{"formula": "SiO₂(101) (α-cristobalite, single SiOH: 4.9 nm⁻²)", "case": "surface O atom (bonded to H and Si, and to Hf of the adsorbate; level with the adsorbate-free surface's top heavy atom) beside the adsorbed product of the step O-Hf(NEtMe)3* → O-Hf(NEtMe)(NMeCHMe)* + HNEtMe (earlier: Hf(NEtMe)4 binds at O-H and loses NEtMe as HNEtMe), coverage 0.61 per nm²", "xc": "r²SCAN on r²SCAN+rVV10 geometries", "remark": "the product may have lower forms", "Bader charge of O (ground state) [e]": -1.45, "Bader charge of O (with the core hole, counting its charge) [e]": -0.89}
{"formula": "α-PbO2-type TiO2 with 1 Zn for Ti and 1 W for Ti in 8 formula units", "case": "lowest arrangement found, stress-free, space group C2", "xc": "r²SCAN+rVV10", "remark": "not checked against measurements; the α-PbO2-type cell's phonons weren't tested", "shortest lattice constant [Å]": 4.557, "middle lattice constant [Å]": 4.913, "longest lattice constant [Å]": 5.556, "volume per formula unit [Å³]": 31.10, "largest displacement from an ideal site [Å]": 0.15}
{"formula": "the gas-phase dissociative ionization e⁻ + GeH2(OMe2) → GeH2⁺ (as loosely held pieces) + Me2O + 2 e⁻", "xc": "ωB97M-V//ωB97X-D3(BJ)", "remark": "not checked against measurements", "thermochemical threshold energy at 0 K [eV]": 9.42}
{"formula": "SiH₂Cl₂ on an otherwise clean W(110) surface", "case": "coverage 0.88 per nm², intact", "xc": "rev-vdW-DF2", "remark": "the same calculation in r2SCAN+rVV10 missed its lab check; at best metastable, as a reacted form is lower in r2SCAN+rVV10", "adsorption energy (negative if bound) [eV]": -2.74}
{"formula": "bare Ru(0001) surface", "case": "bis(cyclopentadienyl)ruthenium adsorbed on a full inhibitor layer of bis(dimethylamino)dimethylsilane (bound by SiMe2(NMe2)2 → SiC6H17N2* + ½ H2; 1.9 per nm²), less one molecule per cell,, 1.57 nm² cell, gas at 10 Pa", "xc": "transition-state theory on optB88-vdW//r²SCAN+rVV10", "remark": "not checked against measurements; it binds more strongly between the inhibitors; rates may be too high at low temperature; with estimated vibrations", "log10 of the equilibrium fractional coverage by the intact molecule, ignoring reactions (250 °C)": -2.0}
{"formula": "gaseous InMeF", "case": "name: fluoro(methyl)indium", "xc": "ωB97X-D3(BJ)", "Hirshfeld charge on the In atom [e]": 0.51, "Hirshfeld charge on the methyl ligand [e]": -0.10, "Hirshfeld charge on the F atom [e]": -0.40, "Hirshfeld spin population on the In atom": 0.65, "Hirshfeld spin population on the methyl ligand": 0.29, "Hirshfeld spin population on the F atom": 0.06}
{"formula": "wurtzite cadmium sulfide", "case": "phosphorus incorporated on the sulfur sublattice, in the growth that favours it most, with chemical potentials relative to the elements of -0.24 eV for P and -1.53 eV for S", "xc": "r²SCAN+rVV10 with HSE06 band edges", "remark": "an unsure finite-size correction; not checked against measurements", "formation energy with Fermi level at valence band top (charge +4) [eV]": 0.67}
{"formula": "gas-phase DEA reaction CF₃CH=CHF + e⁻ → CF₃CHCF + H⁻", "case": "parent molecule: (E)-1,3,3,3-tetrafluoropropene", "xc": "r²SCAN-D4//ωB97X-D3(BJ)", "remark": "not checked against measurements", "thermochemical threshold energy at 0 K [eV]": 3.93}